We ran DFT (PBEsol) on the (010) surface of Zr2CoNi (P21/m) (4.0 Å film) and found that its work function φ is 4.01 eV.

When a (001) thin film of MgZrSb (about 7 Å thick (on the ordered crystal's own axes), with Y for the outermost Mg) is calculated with r2SCAN meta-GGA, the work function φ is 2.46 eV.

When the Ca4YSe5(110) surface (I4/m) (13.0 Å film) is calculated with r2SCAN+rVV10, the work function φ is 2.05 eV.

We ran r2SCAN meta-GGA on the TiNi2Al5(100) surface (I4/mmm) (7.8 Å film) and found that its work function φ is 4.55 eV.

We ran r2SCAN+rVV10 on the TiPtAu(100) surface (P4/nmm) (10.1 Å film) and found that its work function φ is 4.39 eV.

We ran HSE06 hybrid DFT on the (11-20) surface of CrZrCN (R3m) (7.9 Å film) (remark: not the ground state; doubtful) and found that its work function φ is 2.79 eV.

We ran BEEF-vdW on the Cs2IrClBr5(100) surface (I4mm) (7.4 Å film) and found that its work function φ is 6.09 eV.

We ran WC on the Co5NiGa6(010) surface (Cmmm) (6.0 Å film) and found that its work function φ is 4.81 eV.

We ran DFT-LDA on the Ir3Zn(11-20) surface (P-6m2) (5.4 Å film) and found that its work function φ is 4.82 eV.

We ran DFT (PBEsol) on the TiAg4(100) surface (I4/m) (12.8 Å film) and found that its work function φ is 4.47 eV.

We ran HISS on a (100) thin film of Mg2ScSn3 (about 9 Å thick ({110} on the underlying tetragonal axes), with Cd for the outermost Mg) and found that its work function φ is 4.16 eV.

We ran optB88-vdW on the CaPd4In2(100) surface (P42/mnm) (7.8 Å film) and found that its work function φ is 4.04 eV.

When the (10-10) surface of Hf2ZrMo3N6 (P-62m) (13.2 Å film) is calculated with vdW-DF-C09, the work function φ is 3.86 eV.

We ran DFT (PBEsol) on the (100) surface of MoPd7 (I4/mmm) (3.9 Å film) and found that its work function φ is 5.04 eV.

When the La2YSc(11-20) surface (R3m) (5.3 Å film) is calculated with BEEF-vdW, the work function φ is 3.02 eV.

When a 2D form of HfZrV2Se8 (C2/m) (2 layers) is calculated with rVV10, the work function φ is 5.61 eV.